Computed values

hydroxylated (-111) facet of m-HfO2 bearing 2.3 terminal and 2.3 bridging OH groups plus 2.3 adsorbed H2O per nm², Ta atom (in C8H24N4Ta; bonded to 4 N, and to 2 O of the surface) of the adsorbed product of the step O-H* + Ta(NMe2)5 → O-Ta(NMe2)4* + HNMe2, adsorbed at a surface density of 0.76 × 10¹⁴ per cm²
functional: HSE06 ΔSCF on r²SCAN+rVV10 geometries
remark: its lab check passed, but had no case like this; its calibration, in a metal, may not carry over; the product may have lower forms; less sure for a transition metal in a compound
Ta 4f7/2 core-level binding energy (CLBE, from the surface's pre-adsorption vacuum level, aligned to one measured peak): 30.24 eV

bare Ta(110), surface Ta atom (bonded to 10 Ta, and to Mo and Cl of the adsorbate; level with the adsorbate-free surface's top heavy atom) beside reacted MoCl5 (split into Mo (on Ta) and 5 × Cl (on Ta)), coverage 0.81 per nm²
functional: PBEsol ΔSCF on r²SCAN+rVV10 geometries
remark: its lab check passed, but had no case like this; other products may be lower
Ta 4f7/2 core-level binding energy (CLBE, Fermi-level reference, aligned to one measured peak): 21.88 eV
ΔBE(Ta 4f7/2) vs. the substrate peak: 0.32 eV

clean c-TaN(100) with a distorted structure, surface Ta atom (bonded to 5 N, and to O of the adsorbate; 0.4 Å below the adsorbate-free surface's top heavy atom) beside reacted SiMe3(OMe) (split into C3H9Si (on N) and CH3O (on Ta)), adsorbed at a surface density of 0.65 × 10¹⁴ per cm²
functional: RPBE ΔSCF on r²SCAN+rVV10 geometries
remark: its lab check passed, but had no case like this; the thin slab distorts; the surface is metastable, as it has a lower form; the slab is probably too thin, so it may be 0.4 eV off; its calibration, in a metal, may not carry over; other products may be lower
Ta 4f7/2 core-level binding energy (CLBE, Fermi-level reference, aligned to one measured peak): 24.06 eV

bare, unpassivated (110) GaAs, Ta atom (bonded to 5 Cl, and to As of the surface) of intact adsorbed TaCl5, adsorbed at a surface density of 0.74 × 10¹⁴ per cm²
functional: HSE06 ΔSCF on r²SCAN+rVV10 geometries
remark: its lab check passed, but had no case like this; its calibration, in a metal, may not carry over; less sure, as electrons probably drifted into a level that the hole pulls down; less sure for a transition metal in a compound
Ta 4f7/2 core-level binding energy (CLBE, from the surface's pre-adsorption vacuum level, aligned to one measured peak): 31.24 eV

pristine C54 TiSi2(001), Ta atom (in F4Ta; bonded to 4 F, and to 2 Si of the surface) of reacted TaF5 (split into F4Ta (on Si and Ti) and F (on Ti)), adsorbed at a surface density of 0.64 × 10¹⁴ per cm²
functional: r²SCAN ΔSCF on r²SCAN+rVV10 geometries
remark: its lab check passed, but had no case like this; the thin slab distorts; the surface is metastable, as it has a lower form; its calibration, in a metal, may not carry over; other products may be lower; less sure for a transition metal in a compound
Ta 4f7/2 core-level binding energy (CLBE, Fermi-level reference, aligned to one measured peak): 24.54 eV

a-Ta2O5 (4.7 OH/nm²), Ta atom (in C8H20N2OTa; bonded to 2 N and O, and to O of the surface) of the adsorbed product of the step O-Ta(NtBu)(NEt2)2* + H2O → O-Ta(NtBu)(NEt2)(OH)* + HNEt2 (earlier: Ta(NtBu)(NEt2)3 binds at O-H and loses NEt2 as HNEt2), adsorbed at a surface density of 0.79 × 10¹⁴ per cm²
functional: HSE06 ΔSCF on r²SCAN+rVV10 geometries
remark: its lab check passed, but had no case like this; one small patch, and a learned potential made the glass; the surface is metastable, as it has a lower form; its calibration, in a metal, may not carry over; the product may have lower forms; less sure for a transition metal in a compound
Ta 4f7/2 core-level binding energy (CLBE, from the surface's pre-adsorption vacuum level, aligned to one measured peak): 29.46 eV